Simulation summary

r2SCANh gives Ag16Cu8AsP7S32 [I-4] a computed fundamental gap including spin–orbit effects of 1.97 eV, a crystallographic density Dx of 4.59 g/cm3 and an energy above the convex hull of competing phases of 9 meV/atom. HSE06 predicts that monoclinic La7YNb24O72 (lanthanum yttrium niobium oxide) [Cm] has a computed fundamental gap including spin–orbit effects of 3.30 eV. HSE06 gives tetragonal CaCd11Zn4Se16 (calcium cadmium zinc selenide) [I-42m] a computed fundamental gap including spin–orbit effects of 1.70 eV. r2SCANh predicts that La24In7AlO48 [Cm] has a computed fundamental gap including spin–orbit effects of 4.22 eV, a crystallographic density Dx of 6.29 g/cm3 and an energy above the convex hull of competing phases of 32 meV/atom. r2SCANh gives tetragonal CaCd7Be8O16 (calcium cadmium beryllium oxide) [I-4] a computed fundamental gap including spin–orbit effects of 2.95 eV, a crystallographic density Dx of 5.83 g/cm3 and an energy above the convex hull of competing phases of 126 meV/atom. HSE06 gives triclinic CeHf7O16 (cerium hafnium oxide) [P-1] a computed fundamental gap including spin–orbit effects of 3.74 eV. HSE06 predicts that triclinic Ge8Te7S [P-1] has a computed fundamental gap including spin–orbit effects of 0.74 eV. r2SCANh gives tetragonal Hg3Mg4SrSi8P16 [I-4] a computed fundamental gap including spin–orbit effects of 2.10 eV, a crystallographic density Dx of 3.65 g/cm3 and an energy above the convex hull of competing phases of 59 meV/atom.